Simulation summary

Task: estimate the r2SCAN meta-GGA result for a (0001) slab of LuAl3 (space group P63/mmc) (9.2 Å thick film).
Answer: surface energy σ 1.37 J/m²

Task: estimate the DFT (PBEsol) result for a (110) slab of rock-salt PbSe (13.1 Å thick film).
Answer: surface energy σ 0.40 J/m²

Task: estimate the PET-OMAD-S (machine-learned potential) result for a (010) slab of Nb6AsP5 (space group Imm2) (10.1 Å thick film).
Answer: surface energy σ 2.91 J/m²

Task: estimate the MACE-MPA-0 (machine-learned potential) result for a (110) slab of ZrMnAuIn (space group P4mm) (7.4 Å thick film).
Answer: surface energy σ 0.95 J/m²

Q: What does DFT (PBEsol) give for a (010) slab of RuGeO4 (space group Cmmm) (6.3 Å thick film)?
A: The surface energy σ is 1.22 J/m².

Task: estimate the DFT (PBE) result for a (11-20) slab of Ga2AlAsSb2 (space group P3m1) (6.5 Å thick film).
Answer: surface energy σ 0.51 J/m²

Q: What does revPBE+D3(BJ) give for a (11-20) slab of Cu2GaAlO4 (space group P-3m1) (7.4 Å thick film) (remark: doubtful: it includes the strain energy of another functional's geometry)?
A: The surface energy σ is 1.60 J/m².

Task: estimate the DFT-LDA result for a (11-20) slab of Ni2AsBi (space group P-6m2) (7.6 Å thick film) (remark: doubtful: it includes the strain energy of another functional's geometry).
Answer: surface energy σ 1.05 J/m²